Calculated properties

Within PBE0-D3(BJ)/SMD//B3LYP-D4 with no outer waters, the aqueous conversion of [In(C8H5O4)(OH)(H2O)4]⁺ (octahedral, singlet, ligand bound by 1 carboxyl O, protonated at carboxyl O) to [In(C8H4O4)(H2O)5]⁺ (pentagonal bipyramidal, singlet, ligand bound by 2 carboxyl O) (balanced by liquid water; ligand, in any protonation state: phthalate) (remark: not checked against measurements) is found to have a standard ΔG at 25 °C of 11.4 kJ mol⁻¹. the aqueous conversion of [Pb(NO3)(H2O)4]⁺ (square pyramidal, singlet, ligand bound by 1 O) to [Pb(NO3)(H2O)5]⁺ (capped trigonal prismatic, singlet, ligand bound by 2 O) (balanced by liquid water; ligand, in any protonation state: nitrate) was studied in ωB97M-V/SMD//B3LYP-D4 with 12 explicit outer waters and a learned potential's vibrations (remark: not checked against measurements; unsure by about 10 kJ/mol), where its standard ΔG at 25 °C equals 7.0 kJ mol⁻¹. the aqueous conversion of [TiO(H2O)5]²⁺ (octahedral, singlet) to [Ti(OH)2(H2O)4]²⁺ (octahedral, singlet) (balanced by liquid water) was studied in PBE0-D3(BJ)/SMD//B3LYP-D4 with no outer waters (remark: not checked against measurements), where its standard ΔG at 25 °C equals 5.5 kJ mol⁻¹. the aqueous conversion of [Ge(C2H2O3)(OH)2(H2O)] (trigonal bipyramidal, singlet, ligand bound by 1 alcohol O and 1 carboxyl O) to [Ge(C2H3O3)(OH)3] (tetrahedral, singlet, ligand bound by 1 alcohol O, protonated at carboxyl O) (balanced by liquid water; ligand, in any protonation state: glycolate) was studied in ωB97M-V/SMD//B3LYP-D4 with no outer waters (remark: not checked against measurements), where its standard ΔG at 25 °C equals 7.6 kJ mol⁻¹. the aqueous conversion of [MoF4(H2O)2] (octahedral, triplet) to [MoF4(H2O)3] (capped octahedral, triplet) (reaction balanced with liquid water) was studied in ωB97M-V/SMD//B3LYP-D4 with no outer waters (remark: not checked against measurements; a structure keeps a stray imaginary mode), where its standard ΔG at 25 °C equals 19.7 kJ mol⁻¹. Within r2SCAN-D4/SMD//B3LYP-D4 with no outer waters, the aqueous conversion of [BiCl(H2O)7]²⁺ (dodecahedral, singlet) to [BiCl(H2O)6]²⁺ (pentagonal bipyramidal, singlet) (balanced by liquid water) (remark: not checked against measurements) is found to have a standard ΔG at 25 °C of 14.0 kJ mol⁻¹. the aqueous conversion of [Cu(CH3S)(H2O)4]⁺ (square pyramidal, doublet, ligand bound by 1 thiol S) to [Cu(CH3S)(H2O)5]⁺ (octahedral, doublet, ligand bound by 1 thiol S) (balanced by liquid water; ligand, in any protonation state: methanethiolate) was studied in LC-ωPBE-D3(BJ)/SMD//B3LYP-D4 with no outer waters (remark: not checked against measurements), where its standard ΔG at 25 °C equals 10.8 kJ mol⁻¹. Within PBE0-D3(BJ)/SMD//B3LYP-D4 with no outer waters, the aqueous conversion of [Zn(C3H4N2)2(H2O)4]²⁺ (octahedral, singlet, ligand bound by 2 ring N, protonated at ring N ×2) to [Zn(C3H4N2)2(H2O)2]²⁺ (tetrahedral, singlet, ligand bound by 2 ring N, protonated at ring N ×2) (balanced by liquid water; ligand, in any protonation state: pyrazole) (remark: not checked against measurements) is found to have a standard ΔG at 25 °C of 1.1 kJ mol⁻¹.